We ran r2SCAN+D3(BJ) on the BaO3(010) surface [Aea2, orthorhombic] (film 10.7 angstroms in thickness) and found that its surface energy is 0.50 J m-2.
When Nb5Ru [Cmmm, orthorhombic] is calculated with AM05 (remark: doubtful: it includes the strain energy of another functional's geometry), the formation energy from the elements is -0.14 eV/atom.
We ran PET-OMat-S (machine-learned potential) on Ta2Co3Ru [R-3m, rhombohedral] and found that its compression modulus is 239 GPa.
We ran hybrid DFT (HSE06) on the (100) surface of SrCuNiF6 [C2] (10.8 Å film) and found that its valence band maximum below the vacuum level is 8.36 eV.
When the CaIrP(100) surface [I4_1md, tetragonal] (film 8.3 angstroms in thickness) is calculated with hybrid DFT (HSE06), the calculated bandgap is 0.00 eV.
When a B-for-Ge substitution in CaGeO3 perovskite [Pnma, orthorhombic] (1 out of 8) is calculated with DFT (r2SCAN), the net spin magnetization integrated over the cell is 1 μB and the maximum spin magnetic moment on a single atom is 0.432 μB.
We ran HLE16 on Zn4HfSnO8 [P2/m, monoclinic] and found that its calculated largest spacing between adjacent energy levels near the Fermi level is 2.828 eV and its calculated energy of the lowest unoccupied state relative to the highest occupied state is 2.828 eV.
We ran DFT (PBEsol) on a Co-for-Rh substitution in NbRhAs2 [Pnma, orthorhombic] (1 out of 8) and found that its substitutional energy is 0.49 eV.
We ran DFT (PBEsol) on Hf substituting for Zr in YZr3N4 [Pm-3m] (1 in 12) and found that its mean density of states in a window of roughly ±0.4 eV centred on EF is 0.289 states/eV per atom.
When a Cd-for-Ga substitution in ScRu2Ga2 [P4/mbm, tetragonal] (1 out of 12) is calculated with r2SCAN+D3(BJ)-ATM, the substitutional energy is 1.53 eV.
When Y substituting for Bi (site 1 of 2) in rhombohedral BaBiO3 [R-3] (1 in 6) is calculated with hybrid DFT (HSE06), the calculated largest spacing between adjacent energy levels near the Fermi level is 1.420 eV and the calculated energy of the lowest unoccupied state relative to the highest occupied state is 1.420 eV.
We ran hybrid DFT (HSE06) on the Nb5Pt4Cu(110) surface [P4/mmm, tetragonal] (film 7.9 angstroms in thickness) and found that its workfunction is 4.39 eV.
When half-Heusler ZrNiBi is calculated with DFT (r2SCAN), the a-axis lattice constant is 6.240 Å, the ρ is 9.809 g/cm³, the nearest-neighbor distance averaged over all atoms is 2.702 Å and the separation of the closest pair of atoms is 2.702 Å.
When the CaCu2S2(11-20) surface [P-3m1, trigonal] (film 11.5 angstroms in thickness) is calculated with DFT (r2SCAN), the EA is 2.44 eV.
When a Mn-for-Ir substitution in Y2Ir3Zn [R-3m, rhombohedral] (1 out of 12) is calculated with DFT (r2SCAN), the a-axis lattice constant is 5.493 Å, the cell parameter along the c axis is 12.31 Å, the doped-site bond distance d_avg, averaged over the 12 nearest neighbours is 2.902 Å and the relative change in volume per atom is 0.320 %.
We ran HSE06+D3(BJ) on a Sb-for-Se substitution (2-fold site) in PtTeSe4 [C2/m, monoclinic] (1 out of 24) (remark: doubtful: it includes the strain energy of another functional's geometry) and found that its substitutional energy is -0.27 eV.
We ran hybrid DFT (HSE06) on a P-for-C substitution in KC [I4_1/acd, tetragonal] (1 out of 16) and found that its calculated largest spacing between adjacent energy levels near the Fermi level is 2.494 eV, its calculated energy of the lowest unoccupied state relative to the highest occupied state is 1.342 eV, its net spin magnetization integrated over the cell is 1 μB and its maximum spin magnetic moment on a single atom is 0.247 μB.
We ran hybrid DFT (HSE06) on a Zr-for-Ti substitution (next to 8 Ir) in Ti5MnIr6 [Immm, orthorhombic] (1 out of 10) (remark: doubtful: it includes the strain energy of another functional's geometry) and found that its substitutional energy is 0.75 eV.
We ran DFT (r2SCAN) on Cd2ZnSe3 [Cmc21] and found that its average volume per atom is 26.7 Å3/atom.
When the CaSc2Zn9(100) surface [C2/m, monoclinic] (film 4.3 angstroms in thickness) is calculated with BLYP, the workfunction is 2.81 eV.
We ran DFT (r2SCAN) on a W-for-Y substitution in fergusonite YVO4 (1 out of 4) and found that its net spin magnetization integrated over the cell is 3.001 μB.
We ran DFT (LDA) on the ordered Zr0.5Ti0.5O2(100) surface [P-42_1m, tetragonal] (film 4.7 angstroms in thickness) (remark: doubtful: it includes the strain energy of another functional's geometry) and found that its surface energy is 1.15 J m-2.
When Zr4Pd4In2BiSb [I-4, tetragonal] is calculated with DFT (r2SCAN), the harmonic mean of the directional hole effective masses is 0.587 m₀ and the formation energy referenced to the I-42d phases of Zr2Pd2InSb and Zr2Pd2InBi is 0.557 meV atom⁻¹.
When a Sn-for-Ru substitution in RuI3 [P-31m, trigonal] (1 out of 6) is calculated with rVV10, the mean density of states in a window of roughly ±0.4 eV centred on EF is 0.954 states/eV per atom, the near-EF spin polarization is -25.43 %, the net spin magnetization integrated over the cell is 3.625 μB and the maximum spin magnetic moment on a single atom is 0.603 μB.